Computed values

CsLiHgF6 (P312, #149)
functional: HSE06 hybrid DFT
remark: without LO-TO splitting
maximum zone-center phonon frequency (no LO-TO splitting): 465 1/cm

Cr2AlB (P6_3/mmc, #194)
functional: DFT-LDA
DOS within ~0.2 eV of EF: 0.851 states/eV per atom

WRuSi2 (P-6m2, #187)
functional: GGA-PBEsol
min. optical phonon freq. at Γ (imag. as negative): 161.8 1/cm
e-ph resistivity at 300 K (I ∥ ab): 19.92 μΩ·cm
c-axis electron-phonon resistivity at 300 K: 59.09 μΩ·cm
electron-phonon interaction constant lambda: 0.477
electron mean free path (EMFP) at 300 K: 5.829 nm

stannite-type Ag2ZnGeSe4
functional: r2SCAN meta-GGA
remark: without LO-TO splitting
maximum zone-center phonon frequency (no LO-TO splitting): 271 1/cm

HfPd5 (P2/m)
functional: optB86b-vdW
calculated band gap: 0.00 eV

NiCuSb2 (P-3m1, #164), -1% biaxial strain in the (11-20) plane
functional: HSE06 hybrid DFT
remark: without LO-TO splitting
maximum zone-center phonon frequency (no LO-TO splitting): 235 1/cm

VTa2W3 (P4/mmm, #123)
functional: PET-MAD-S 1.6 (machine-learned potential)
bulk elastic modulus: 200 GPa

FeAuF6 (R-3, #148)
functional: r2SCAN meta-GGA
remark: without LO-TO splitting
maximum zone-center phonon frequency (no LO-TO splitting): 512 1/cm

Li4IClBr2 (I-4)
functional: GGA-PBEsol
formation energy: -1.63 eV per atom

Y6WO12 (R-3, #148), +3% biaxial strain in the (11-20) plane, other dimensions held
functional: GGA-PBEsol
calculated band gap: 3.21 eV

Ga2AlIn4P7 (Imm2, #44)
functional: PET-OMat-S (machine-learned potential)
formation energy: -0.33 eV per atom

NiSi (Pmmn, #59), +3.38% shear strain between [001] and [010]
functional: MS-B86bl
DOS within ~0.2 eV of EF: 0.269 states/eV per atom
Fermi velocity averaged over the Fermi surface: 5.896 10⁵ m/s
E_strain: 5.330 meV/atom
τ_shear: 4.483 GPa

Ca2HfTaSb4 (P2/m, #10)
functional: MACE-MPA-0 (machine-learned potential)
formation energy: -0.51 eV per atom

Mo3Ge4Si2 (C222, #21)
functional: r2SCAN meta-GGA
atomic volume: 14.4 A^3/atom

LaVO4 (I4_1/a, #88), started as I41/a
functional: HSE03
calculated smallest valence-to-conduction band gap at the same k-point: 4.469 eV

GdSH (P6_3/mmc, #194)
functional: r2SCAN meta-GGA
net spin moment: 2.33 Bohr magnetons per atom